## 2H-Ag (11-20) surface, 7.3 Å thin film
WC results
remark: doubtful: it includes the strain energy of another functional's geometry
surface energy: 1.1 J/m2
expt.: Ag (Fm-3m): mean surface energy = 1.14 J/m² (crystal-vapor)